First-principles data

* gaseous ScH(NEtMe)2⁻, doublet, anion of: bis(ethylmethylamido)hydridoscandium: ωB97X-D3(BJ) Hirshfeld partial charge on scandium 0.07 e, Hirshfeld atomic charge of the terminal H on the Sc centre -0.28 e, Hirshfeld charge on each ethylmethylamido ligand -0.39 e, Hirshfeld spin population ρ_spin(Sc) 0.88, spin population (Hirshfeld) of the terminal hydrogen attached to the central scandium 0.01, Hirshfeld spin population on each ethylmethylamido ligand 0.06